Calculated properties

crystal & case & method & vacancy-mediated O migration barrier (MLIP) [eV] & MLIP migration energy for three-dimensional vacancy-mediated O diffusion [eV] \\
\hline
pyrochlore lanthanum dititanate & ion: O, by: vacancy & the learned potential PET-MAD (on structures that it relaxed and DFT didn't) & 0.37 & 0.37 \\